[DFT-HSE06] GaAl2Sb3 in I-4m2, at 1.5 GPa: volume = 28.5 Å³ per atom
[DFT-r2SCAN] AsNTi2 in P6_3/mmc: volume = 12.8 Å³ per atom
[DFT (LDA)] AlIr2SiSr2 in P4mm, biaxially strained by -1.5% in the (001) plane: volume = 22.0 Å³ per atom
[rVV10] ISY in Pmmn: volume = 34.0 Å³ per atom